First-principles data

Task: estimate the r2SCAN+rVV10 result for La4SbTe2Se in P2/m, no. 10.
Answer: formation energy -1.88 eV per atom